CoGaAl (#131)
functional: PBEsol+DMFT
long-time d-shell moment in the paramagnet (maximum over sites): 0.108 μB
largest instantaneous d-shell magnetic moment: 1.341 μB
QP mass enhancement: 1.224

NbTi₂Si₂C₅ (#156)
functional: PBEsol+DMFT
long-time d-shell moment in the paramagnet (maximum over sites): 0.129 μB
largest instantaneous d-shell magnetic moment: 1.625 μB
QP mass enhancement: 1.071

LaCrO₃ (#74)
functional: PBEsol+DMFT
long-time d-shell moment in the paramagnet (maximum over sites): 2.874 μB
largest instantaneous d-shell magnetic moment: 3.021 μB

Rh₂CuAl₄ (#166)
functional: PBEsol+DMFT
long-time d-shell moment in the paramagnet (maximum over sites): 0.000 μB
largest instantaneous d-shell magnetic moment: 1.076 μB
QP mass enhancement: 1.032